Simulation summary

formula	space group	case	functional	remark	result
wurtzite AlN	P63mc	Ir on Al's site, net spin 2 μB at charge 0 and 3 μB at charge -1	HSE06 hybrid DFT	from an extrapolated curve; such barriers missed their lab check, and real ones can be far lower	Eb,p (classical, CC diagram, q = -1 before capture) 1.73 eV
rutile titania	-	vanadium at the Ti position, total magnetic moment 1 μB for q = 0 and 2 μB for q = -1	r2SCAN meta-GGA	depends on the cell's size; from an extrapolated curve; such barriers missed their lab check, and real ones can be far lower	classical barrier for electron capture at charge state 0 (configuration-coordinate diagram) 0.03 eV; Marcus barrier for conduction-band electron capture by the 0 charge state 0.03 eV
hexagonal lanthana	No. 164	Ge at the La position, net spin moment: 1 μB for charge 0, 0 μB for charge -1, metastable defect configuration for charge -1	DD-r2SCAN	one charge is never the lowest (negative U); one vibration describes it poorly; the host also self-traps holes; such barriers missed their lab check, and real ones can be far lower	Eb,p (classical, CC diagram, q = -1 before capture) 1.05 eV; hole capture barrier from Marcus theory (initial charge state -1) 0.37 eV
beta-Ga2O3	C2/m	Be on Ga's site next to a vacancy of O, on the Ga site with 6 O neighbours at a mean 2.00 Å and the O site with 3 Ga neighbours at a mean 1.87 Å, net spin 1 μB at charge 0 and 0 μB at charge -1, in a metastable form at charge 0	r2SCAN meta-GGA	one charge is never the lowest (negative U); such barriers missed their lab check, and real ones can be far lower	classical barrier for electron capture at charge state 0 (configuration-coordinate diagram) 0.01 eV; Marcus barrier for conduction-band electron capture by the 0 charge state 0.02 eV
rutile GeO2	P42/mnm	Tc on Ge's site, net spin 1 μB at charge +2 and 2 μB at charge +1	HISS	such barriers missed their lab check, and real ones can be far lower	Eb,p (classical, CC diagram, q = +1 before capture) 0.01 eV; hole capture barrier from Marcus theory (initial charge state +1) 0.01 eV
beta-silicon nitride	No. 176	Al–C complex (Al_Si–C_Si), net spin moment: 1 μB for charge 0, 0 μB for charge -1, metastable defect configuration for charge 0	HSE06 hybrid DFT	from an extrapolated curve; such barriers missed their lab check, and real ones can be far lower	Eb,p (classical, CC diagram, q = -1 before capture) 0.00 eV; hole capture barrier from Marcus theory (initial charge state -1) 0.00 eV
4H-SiC	P63mc	S on C's site next to interstitial C, on the hexagonal site of C, net spin 0 μB at charge 0 and 1 μB at charge -1	DD-r2SCAN	it has rearranged away from the named sites; from an extrapolated curve; such barriers missed their lab check, and real ones can be far lower	classical barrier for electron capture at charge state 0 (configuration-coordinate diagram) 0.01 eV; Marcus barrier for conduction-band electron capture by the 0 charge state 0.01 eV
IGZO	No. 10	Mg–F complex (Mg_Zn–F_i), cation-ordered structure, total magnetic moment 1 μB for q = 0 and 0 μB for q = -1	DD-r2SCAN	the same atoms are lower as another defect; the carrier changes its orbital on the way; such barriers missed their lab check, and real ones can be far lower	classical barrier for electron capture at charge state 0 (configuration-coordinate diagram) 0.08 eV; Marcus barrier for conduction-band electron capture by the 0 charge state 0.15 eV; hole capture barrier from Marcus theory (initial charge state -1) 0.00 eV
copper(I) oxide	No. 224	Mg at the Cu position, total magnetic moment 0 μB for q = +1 and 1 μB for q = 0	HISS	it has rearranged away from the named sites; from an extrapolated curve; such barriers missed their lab check, and real ones can be far lower	classical barrier for electron capture at charge state +1 (configuration-coordinate diagram) 0.38 eV
silicon	-	Sb–C complex (Sb_Si–C_i), total magnetic moment 1 μB for q = 0 and 0 μB for q = -1	HSE06 hybrid DFT	such barriers missed their lab check, and real ones can be far lower	classical barrier for electron capture at charge state 0 (configuration-coordinate diagram) 0.02 eV; Marcus barrier for conduction-band electron capture by the 0 charge state 0.01 eV; hole capture barrier from Marcus theory (initial charge state -1) 1.03 eV
monoclinic zirconium dioxide	No. 14	Nb at the Zr position, total magnetic moment 0 μB for q = +1 and 1 μB for q = 0	DD-r2SCAN	from an extrapolated curve; such barriers missed their lab check, and real ones can be far lower	classical barrier for electron capture at charge state +1 (configuration-coordinate diagram) 0.26 eV
cubic boron nitride	-	C at the B position, total magnetic moment 0 μB for q = +1 and 1 μB for q = 0	HISS	one charge is never the lowest (negative U); from an extrapolated curve; such barriers missed their lab check, and real ones can be far lower	classical barrier for electron capture at charge state +1 (configuration-coordinate diagram) 0.35 eV; Marcus barrier for conduction-band electron capture by the +1 charge state 0.25 eV; hole capture barrier from Marcus theory (initial charge state 0) 1.13 eV
zinc-blende CdTe	F-43m	Re on Cd's site, net spin 1 μB at charge +2 and 0 μB at charge +1	HSE06 hybrid DFT	such barriers missed their lab check, and real ones can be far lower	classical barrier for electron capture at charge state +2 (configuration-coordinate diagram) 1.13 eV; Marcus barrier for conduction-band electron capture by the +2 charge state 1.50 eV; Eb,p (classical, CC diagram, q = +1 before capture) 0.02 eV; hole capture barrier from Marcus theory (initial charge state +1) 0.02 eV
germanium	-	Bi–O complex (Bi_Ge–O_i), total magnetic moment 1 μB for q = 0 and 0 μB for q = -1	HSE06 hybrid DFT	one charge is never the lowest (negative U); the pair isn't bound at some charges; from an extrapolated curve; such barriers missed their lab check, and real ones can be far lower	classical barrier for electron capture at charge state 0 (configuration-coordinate diagram) 0.00 eV; Eb,p (classical, CC diagram, q = -1 before capture) 0.04 eV
zircon-type hafnium orthosilicate	-	N at the O position, total magnetic moment 1 μB for q = 0 and 0 μB for q = -1	HSE06 hybrid DFT	from an extrapolated curve; such barriers missed their lab check, and real ones can be far lower	Eb,p (classical, CC diagram, q = -1 before capture) 0.41 eV
cubic yttria	No. 206	Y vacancy, Y site type: 6 × O at mean 2.28 Å, spin polarization 2 μB at q = +1 and 1 μB at q = 0	DD-r2SCAN	the carrier changes its orbital on the way; the host also self-traps holes; from an extrapolated curve; such barriers missed their lab check, and real ones can be far lower	Eb,p (classical, CC diagram, q = 0 before capture) 0.03 eV
disilicon dinitride oxide	No. 36	Bi at the Si position, total magnetic moment 0 μB for q = +1 and 1 μB for q = 0	HSE06 hybrid DFT	such barriers missed their lab check, and real ones can be far lower	Eb,p (classical, CC diagram, q = 0 before capture) 0.16 eV; hole capture barrier from Marcus theory (initial charge state 0) 0.11 eV
sapphire (aluminum oxide)	-	Ge–vacancy complex (Ge_Al–V_O), total magnetic moment 1 μB for q = -2 and 0 μB for q = -3	r2SCAN meta-GGA	the same atoms are lower as another defect; a lower electronic state was found; such barriers missed their lab check, and real ones can be far lower	classical barrier for electron capture at charge state -2 (configuration-coordinate diagram) 0.04 eV; Marcus barrier for conduction-band electron capture by the -2 charge state 0.03 eV
ordered Hf0.5Zr0.5O2	No. 7	Ga–vacancy complex (Ga_Hf–V_O), on the O sublattice with 2 Hf and 1 Zr neighbours, average bond length 2.11 Å, total magnetization 0 μB for q = -1 and 1 μB for q = -2	HSE06 hybrid DFT	from an extrapolated curve; such barriers missed their lab check, and real ones can be far lower	classical barrier for electron capture at charge state -1 (configuration-coordinate diagram) 0.04 eV; Marcus barrier for conduction-band electron capture by the -1 charge state 0.04 eV
bixbyite indium(III) oxide	-	Os at the In position, In site surrounded by 6 O atoms averaging 2.19 Å away, m_tot(q = +3) = 2 μB, m_tot(q = +2) = 3 μB, q = +2 not in its ground-state configuration	HISS	the host also self-traps holes; such barriers missed their lab check, and real ones can be far lower	Eb,p (classical, CC diagram, q = +2 before capture) 0.00 eV; hole capture barrier from Marcus theory (initial charge state +2) 0.00 eV
monoclinic HfO2	P21/c	interstitial W, net spin 1 μB at charge -1 and 0 μB at charge -2	HISS	the carrier changes its orbital on the way; such barriers missed their lab check, and real ones can be far lower	classical barrier for electron capture at charge state -1 (configuration-coordinate diagram) 0.05 eV; Marcus barrier for conduction-band electron capture by the -1 charge state 0.02 eV
gallium(III) nitride	-	Mn–H complex (Mn_Ga–H_i), total magnetic moment 3 μB for q = +2 and 4 μB for q = +1	DD-r2SCAN	the pair isn't bound at some charges; the carrier changes its orbital on the way; from an extrapolated curve; such barriers missed their lab check, and real ones can be far lower	classical barrier for electron capture at charge state +2 (configuration-coordinate diagram) 2.35 eV
gallium(III) arsenide	-	O at the As position, total magnetic moment 0 μB for q = +1 and 1 μB for q = 0	r2SCAN meta-GGA	one charge is never the lowest (negative U); such barriers missed their lab check, and real ones can be far lower	classical barrier for electron capture at charge state +1 (configuration-coordinate diagram) 0.01 eV; Marcus barrier for conduction-band electron capture by the +1 charge state 0.01 eV; hole capture barrier from Marcus theory (initial charge state 0) 0.14 eV
magnesia	-	Hg at the Mg position, total magnetic moment 1 μB for q = -1 and 0 μB for q = -2	DD-r2SCAN	such barriers missed their lab check, and real ones can be far lower	classical barrier for electron capture at charge state -1 (configuration-coordinate diagram) 0.03 eV; Marcus barrier for conduction-band electron capture by the -1 charge state 0.02 eV